First-principles data

According to r²SCAN+rVV10, a-Te₀.₃₈Se₀.₃₇Sb₀.₂₅ (remark: a learned potential made the glass; this method failed its lab check; its conductivities tend to be low) has a κAF(100 K) of 0.142 W/(m K), a κAF(150 K) of 0.149 W/(m K), a κAF(200 K) of 0.151 W/(m K), a κAF(250 K) of 0.152 W/(m K), a κAF(400 K) of 0.154 W/(m K) and a κAF(500 K) of 0.154 W/(m K).

According to r²SCAN+rVV10, a-Se₀.₇₉Ga₀.₁₃In₀.₀₈ (remark: a learned potential made the glass; this method failed its lab check; its conductivities tend to be low) has a κAF(100 K) of 0.140 W/(m K), a κAF(150 K) of 0.148 W/(m K), a κAF(200 K) of 0.151 W/(m K), a κAF(250 K) of 0.153 W/(m K), a κAF(400 K) of 0.155 W/(m K) and a κAF(500 K) of 0.156 W/(m K).

At the r²SCAN+rVV10 level, a-Si₀.₇₁Al₀.₂₉O₁.₈₆ (remark: a learned potential made the glass; this method failed its lab check; its conductivities tend to be low) shows a κAF(100 K) of 0.447 W/(m K), a κAF(150 K) of 0.632 W/(m K), a κAF(200 K) of 0.763 W/(m K), a κAF(250 K) of 0.859 W/(m K), a κAF(400 K) of 1.03 W/(m K) and a κAF(500 K) of 1.09 W/(m K).

According to r²SCAN+rVV10, a-Se₀.₅₅Ge₀.₃₂As₀.₁₃ (remark: a learned potential made the glass; this method failed its lab check; its conductivities tend to be low) has a κAF(100 K) of 0.143 W/(m K), a κAF(150 K) of 0.154 W/(m K), a κAF(200 K) of 0.158 W/(m K), a κAF(250 K) of 0.160 W/(m K), a κAF(400 K) of 0.163 W/(m K) and a κAF(500 K) of 0.164 W/(m K).

According to r²SCAN+rVV10, amorphous silicon-hydrogen (78 at.% Si and 22 at.% H, density 2.140 g/cm³) (remark: a learned potential made the glass; this method failed its lab check; its conductivities tend to be low) has a κAF(100 K) of 0.365 W/(m K), a κAF(150 K) of 0.470 W/(m K), a κAF(200 K) of 0.533 W/(m K), a κAF(250 K) of 0.571 W/(m K), a κAF(400 K) of 0.623 W/(m K) and a κAF(500 K) of 0.637 W/(m K).

At the r²SCAN+rVV10 level, a-Si₀.₈₅Sr₀.₁₅O₁.₈₅ (remark: a learned potential made the glass; this method failed its lab check; its conductivities tend to be low) shows a κAF(600 K) of 0.961 W/(m K).

According to r²SCAN+rVV10, amorphous Ta78Hf17Si5 oxide (remark: a learned potential made the glass; this method failed its lab check; its conductivities tend to be low) has a κAF(100 K) of 0.354 W/(m K), a κAF(150 K) of 0.479 W/(m K), a κAF(200 K) of 0.572 W/(m K), a κAF(250 K) of 0.641 W/(m K), a κAF(400 K) of 0.762 W/(m K) and a κAF(500 K) of 0.803 W/(m K).

At the r²SCAN+rVV10 level, a-Te₀.₅₅Sb₀.₃₂Ge₀.₁₃ (remark: a learned potential made the glass; this method failed its lab check; its conductivities tend to be low) shows a κAF(100 K) of 0.145 W/(m K), a κAF(150 K) of 0.151 W/(m K), a κAF(200 K) of 0.154 W/(m K), a κAF(250 K) of 0.155 W/(m K), a κAF(400 K) of 0.156 W/(m K) and a κAF(500 K) of 0.156 W/(m K).